{"formula": "orthorhombic InLa", "sg": "Imma", "xc": "optB88-vdW", "density of states within about 0.2 eV of the Fermi level [states/eV per atom]": 0.546, "mean Fermi velocity [10⁵ m/s]": 4.611}
{"formula": "tetragonal MgCuAgSiSe4", "sg": "I-4", "xc": "r2SCAN", "lowest optical phonon at the zone centre (negative if imaginary) [cm⁻¹]": 47.13}